{"formula": "hexagonal Gd2MnOs3", "sg": "P63/mmc, #194", "xc": "r2SCAN", "ρ_calc [g cm⁻³]": 14.38, "energy relative to competing phases [meV per atom]": -64, "E_coh [eV per atom]": 6.20, "DOS(EF) [per eV per atom]": 0.64}
{"formula": "monoclinic CeRu5Al4", "sg": "C2/m, #12", "xc": "PBE", "ρ_calc [g cm⁻³]": 8.45, "energy relative to competing phases [meV per atom]": 26, "E_coh [eV per atom]": 5.74, "DOS(EF) [per eV per atom]": 0.57}
{"formula": "CsPtBi", "sg": "P213", "xc": "r2SCAN", "ρ_calc [g cm⁻³]": 8.47, "E_coh [eV per atom]": 3.28, "DOS(EF) [per eV per atom]": 0.23}
{"formula": "orthorhombic Ca3VN3", "sg": "Cmcm, #63", "xc": "r2SCAN", "ρ_calc [g cm⁻³]": 3.20, "energy relative to competing phases [meV per atom]": -38, "E_coh [eV per atom]": 4.88}
{"formula": "orthorhombic AgAuS", "sg": "Pbcm, #57", "experiment": "AgAuS (petrovskaite): density 9.44 g/cm³ (X-ray density)", "xc": "PBEsol", "ρ_calc [g cm⁻³]": 8.69}
{"formula": "CoTl8O", "sg": "R-3m", "xc": "r2SCAN", "ρ_calc [g cm⁻³]": 10.99, "energy relative to competing phases [meV per atom]": 76, "E_coh [eV per atom]": 2.59, "DOS(EF) [per eV per atom]": 0.42}
{"formula": "Mn2SnVO6", "sg": "P1", "xc": "r²SCAN+U", "ρ_calc [g cm⁻³]": 5.49}
{"formula": "hexagonal KBeSb", "sg": "P-6m2, #187", "xc": "r2SCAN", "ρ_calc [g cm⁻³]": 3.39, "energy relative to competing phases [meV per atom]": 28, "E_coh [eV per atom]": 2.76}
{"formula": "PbFe2O4", "sg": "P63", "xc": "r²SCAN+U", "ρ_calc [g cm⁻³]": 5.31, "energy relative to competing phases [meV per atom]": 77}
{"formula": "monoclinic Mg2SbSeI5", "sg": "Cm, #8", "xc": "rev-vdW-DF2", "ρ_calc [g cm⁻³]": 4.74, "energy relative to competing phases [meV per atom]": 27}
{"formula": "cubic Li3PS4", "sg": "P-43m, #215", "xc": "r²SCAN+rVV10", "ρ_calc [g cm⁻³]": 1.44, "energy relative to competing phases [meV per atom]": 35, "E_coh [eV per atom]": 3.63}
{"formula": "LuVGe", "sg": "P4/nmm", "xc": "r2SCAN", "ρ_calc [g cm⁻³]": 9.05, "energy relative to competing phases [meV per atom]": 24, "E_coh [eV per atom]": 4.94, "DOS(EF) [per eV per atom]": 0.43}
{"formula": "rhombohedral PbS", "sg": "R3m, #160", "experiment": "PbS (Fm-3m): density 7.5 g/cm³ (300 K); PbS (NaCl type, Fm-3m): cohesive energy 135.9 kcal/mol", "xc": "PBE", "ρ_calc [g cm⁻³]": 4.62, "energy relative to competing phases [meV per atom]": 103, "E_coh [eV per atom]": 3.45}
{"formula": "tetragonal K2Ni3F12", "sg": "P-4m2, #115", "xc": "r²SCAN+U", "ρ_calc [g cm⁻³]": 3.46, "energy relative to competing phases [meV per atom]": 113, "DOS(EF) [per eV per atom]": 0.46}
{"formula": "rhombohedral Ca2Ir3Ga", "sg": "R-3m, #166", "xc": "r2SCAN", "ρ_calc [g cm⁻³]": 11.32, "energy relative to competing phases [meV per atom]": 18, "DOS(EF) [per eV per atom]": 0.64}
{"formula": "hexagonal RbLu2F7", "sg": "P63/m, #176", "xc": "r2SCAN", "ρ_calc [g cm⁻³]": 5.73, "energy relative to competing phases [meV per atom]": 54, "E_coh [eV per atom]": 5.65}
{"formula": "rhombohedral Mg3SbAs", "sg": "R-3, #148", "xc": "r²SCAN+rVV10", "ρ_calc [g cm⁻³]": 3.61, "energy relative to competing phases [meV per atom]": 64, "E_coh [eV per atom]": 2.83}
{"formula": "orthorhombic BaF2", "sg": "Cmcm, #63", "experiment": "BaF2 (Fm-3m): cohesive energy 5.31 eV per atom (heats of formation); BaF2 (fluorite, Fm-3m): density 4.83 g/cm³", "xc": "PBE", "ρ_calc [g cm⁻³]": 5.11, "energy relative to competing phases [meV per atom]": 189, "E_coh [eV per atom]": 5.11}
{"formula": "monoclinic Cs3YO3", "sg": "C2/m, #12", "xc": "r2SCAN", "ρ_calc [g cm⁻³]": 4.70, "energy relative to competing phases [meV per atom]": 32, "E_coh [eV per atom]": 4.20}
{"formula": "rhombohedral Hf10B3Te6", "sg": "R-3m, #166", "xc": "r²SCAN+rVV10", "ρ_calc [g cm⁻³]": 10.70, "E_coh [eV per atom]": 6.04, "DOS(EF) [per eV per atom]": 0.499}
{"formula": "ZrV4C4", "sg": "I4/m", "xc": "PBEsol", "ρ_calc [g cm⁻³]": 6.04, "DOS(EF) [per eV per atom]": 0.53}
{"formula": "KH2PO4", "sg": "Cc", "experiment": "KH2PO4 (I-42d): density 2.34 g/cm³ (single crystal, at 273 or 293 K)", "xc": "r²SCAN+rVV10", "ρ_calc [g cm⁻³]": 2.41, "energy relative to competing phases [meV per atom]": -24, "E_coh [eV per atom]": 4.56}
{"formula": "cubic CrN2", "sg": "Fd-3m, #227", "xc": "r2SCAN", "ρ_calc [g cm⁻³]": 2.16, "E_coh [eV per atom]": 4.18, "DOS(EF) [per eV per atom]": 0.137}
{"formula": "Fe2NiB", "sg": "Pnma", "xc": "PBE", "ρ_calc [g cm⁻³]": 7.74, "energy relative to competing phases [meV per atom]": 49, "E_coh [eV per atom]": 5.42, "DOS(EF) [per eV per atom]": 0.80}
{"formula": "orthorhombic NaScGe2O6", "sg": "Pmc21, #26", "case": "non-spin-polarized", "xc": "r2SCAN", "ρ_calc [g cm⁻³]": 5.29, "E_coh [eV per atom]": 5.31}
{"formula": "triclinic Tl2PbSnF6", "sg": "P1, #1", "xc": "r²SCAN+rVV10", "ρ_calc [g cm⁻³]": 7.59, "E_coh [eV per atom]": 3.92}
{"formula": "NaAuTaTe3", "sg": "P21/m", "xc": "r2SCAN", "ρ_calc [g cm⁻³]": 8.02, "energy relative to competing phases [meV per atom]": 109, "E_coh [eV per atom]": 3.63, "DOS(EF) [per eV per atom]": 0.12}
{"formula": "hexagonal BeHfN2", "sg": "P63mc, #186", "xc": "r2SCAN", "ρ_calc [g cm⁻³]": 8.61, "energy relative to competing phases [meV per atom]": 150, "E_coh [eV per atom]": 6.39}
{"formula": "orthorhombic P2Se2S", "sg": "Cmc21, #36", "xc": "vdW-DF3-opt2", "ρ_calc [g cm⁻³]": 3.41}
{"formula": "tetragonal Cs2LiSbF6", "sg": "P4/nmm, #129", "xc": "r²SCAN+rVV10", "ρ_calc [g cm⁻³]": 4.74, "energy relative to competing phases [meV per atom]": 67, "E_coh [eV per atom]": 4.01}
{"formula": "Ag2HgS2", "sg": "C2/m", "experiment": "Ag2HgS2 (imiterite, P21/c): density 7.846 g/cm³ (calculated from cell, X-ray)", "xc": "r²SCAN+D4", "ρ_calc [g cm⁻³]": 6.92}
{"formula": "CsTiI3", "sg": "P63/mmc", "xc": "r2SCAN", "ρ_calc [g cm⁻³]": 4.56, "E_coh [eV per atom]": 3.14}